DFT results

## Co(0001) (clean surface), surface Co atom (bonded to 9 Co, and to Cl and Si of the adsorbate; 0.1 Å above the adsorbate-free surface's top heavy atom; one of 2 alike) beside the adsorbed product of the step SiCl4 → SiCl3* + Cl*, coverage 1.19 × 10¹⁴ cm⁻²
r²SCAN on r²SCAN+rVV10 geometries results
remark: the product may have lower forms
net Bader charge of the cobalt atom in the ground state: 0.10 e
Bader charge on Co in the core-hole state, including the charge of the hole: -0.01 e
local spin moment ms(Co) in the ground state: 1.82 μB
local spin moment of Co in the presence of the core hole: 0.52 μB